Relaxed structures from a DFT study of a free-standing 0.96 nm diameter [100] nanowire of AuAl2 (Fm-3m); 24 atoms per repeat

They can include metastable forms, forms that only their symmetry keeps from distorting, and reference structures, such as a clean host or a free molecule. Many lattices were held, and may come from another functional.

A wire (16 Al and 8 Au atoms), relaxed in PBEsol:
24
Lattice="6.0043 0 0 0 20 0 0 -10 17.3205" pbc="T F F"
Al 1.369 3.962 5.38
Al 4.626 3.962 5.38
Au 2.998 5.962 5.497
Al 1.648 8.157 5.734
Al 4.356 8.151 5.727
Au 2.997 2.068 5.754
Al 1.482 6.045 7.569
Al 4.513 6.046 7.57
Au 6 8.172 7.595
Al 1.369 1.712 7.653
Al 4.625 1.711 7.653
Au 5.999 3.991 7.661
Au 2.997 5.958 9.609
Al 1.617 8.223 9.598
Al 4.375 8.224 9.596
Au 2.997 1.849 9.652
Al 1.48 3.92 9.718
Al 4.513 3.921 9.717
Au 5.997 7.871 11.506
Al 1.642 2.099 11.841
Al 4.352 2.098 11.839
Au 5.998 3.965 11.844
Al 1.617 5.968 11.876
Al 4.374 5.966 11.877

A wire (16 Al and 8 Au atoms), relaxed in PBEsol:
24
Lattice="6.0043 0 0 0 20 0 0 -10 17.3205" pbc="T F F"
Al 1.376 4.009 5.404
Al 4.628 4.009 5.404
Au 3.002 6.006 5.488
Al 1.501 8.041 5.619
Al 4.504 8.041 5.619
Au 3.002 2.107 5.767
Al 1.501 6.065 7.595
Al 4.503 6.065 7.595
Al 1.376 1.744 7.669
Al 4.628 1.744 7.669
Au 0 4.015 7.675
Au 0 8.172 7.655
Au 3.002 5.985 9.645
Au 3.002 1.828 9.666
Al 1.501 3.935 9.725
Al 4.503 3.935 9.725
Al 1.626 8.256 9.651
Al 4.378 8.256 9.651
Au 0 7.893 11.554
Al 1.501 1.959 11.701
Al 4.503 1.959 11.701
Au 0 3.994 11.832
Al 1.626 5.991 11.916
Al 4.378 5.991 11.916

A wire (16 Al and 8 Au atoms), relaxed in r2SCAN:
24
Lattice="6.0043 0 0 0 20 0 0 -10 17.3205" pbc="T F F"
Al 1.361 3.945 5.368
Al 4.633 3.945 5.368
Au 2.997 5.945 5.516
Au 2.997 2.05 5.738
Al 4.343 8.152 5.747
Al 1.656 8.155 5.751
Al 1.361 1.697 7.636
Al 4.633 1.697 7.636
Al 1.476 6.039 7.571
Al 4.519 6.04 7.572
Au 6 8.164 7.601
Au 5.999 3.985 7.655
Au 2.997 1.865 9.634
Au 2.997 5.957 9.608
Al 1.62 8.229 9.613
Al 4.374 8.229 9.612
Al 1.475 3.921 9.71
Al 4.519 3.921 9.71
Au 5.998 7.893 11.526
Al 1.653 2.118 11.84
Al 4.341 2.117 11.84
Au 5.999 3.97 11.834
Al 1.619 5.983 11.88
Al 4.374 5.982 11.881
